Calculated properties

When Ni2ScS4 (C2/m) is calculated with DFT-r2SCAN, the E_form is -0.99 eV per atom.
We ran DFT-r2SCAN on ThFeSi (I4_1md) and found that its E_form is -0.44 eV per atom.
We ran r²SCAN+rVV10 on SnIr2O6 (R-3m) and found that its E_form is -1.01 eV per atom.
When VBSeS3 (P-1) is calculated with r²SCAN+rVV10, the E_form is -0.70 eV per atom.
When Nb3SbS6 (Cm) is calculated with r²SCAN+rVV10, the E_form is -1.10 eV per atom.
We ran DFT-r2SCAN on CeLu2MgN4 (Cmmm) and found that its E_form is -1.65 eV per atom.
We ran DFT-r2SCAN on Mo2N3 (Cmc21) and found that its E_form is -0.21 eV per atom.
We ran r²SCAN+U on MnInMoO4 (Imma) and found that its E_form is -1.92 eV per atom.
We ran DFT-r2SCAN on BaVO3 (P6_3/mmc) and found that its E_form is -2.96 eV per atom.
When ScIrSbTe5 (R3m) is calculated with r²SCAN+rVV10, the E_form is -0.56 eV per atom.
We ran r²SCAN+U on CuScO(AsO4) (Pnma) and found that its E_form is -2.10 eV per atom.
We ran DFT-r2SCAN on Co3Ga (P4/mmm) and found that its E_form is -0.10 eV per atom.